- KGaH4 (Pnma): r2SCAN average on-site force constant of K 25 N/m, average on-site force constant of Ga 281 N/m, average on-site force constant of H 83 N/m
- monoclinic PbAs2O4 (No. 14): r2SCAN average on-site force constant of Pb 122 N/m, average on-site force constant of As 392 N/m, average on-site force constant of O 209 N/m
- orthorhombic AlMgYS4 (No. 74): r2SCAN average on-site force constant of Y 158 N/m, average on-site force constant of Mg 72 N/m, average on-site force constant of Al 166 N/m, average on-site force constant of S 122 N/m
- orthorhombic WMgPb2O6: r2SCAN average on-site force constant of Pb 98 N/m, average on-site force constant of Mg 142 N/m, average on-site force constant of W 615 N/m, average on-site force constant of O 192 N/m
- monoclinic CrSb2S6 (No. 12): r²SCAN+rVV10 average on-site force constant of Cr 191 N/m, average on-site force constant of Sb 179 N/m, average on-site force constant of S 109 N/m
- triclinic Na2KP3O9 (No. 2): r2SCAN average on-site force constant of K 39 N/m, average on-site force constant of Na 45 N/m, average on-site force constant of P 1034 N/m, average on-site force constant of O 376 N/m
- cubic FeSe2: r2SCAN average on-site force constant of Fe 228 N/m, average on-site force constant of Se 200 N/m
- In2S3 (R-3): r2SCAN average on-site force constant of In 115 N/m, average on-site force constant of S 111 N/m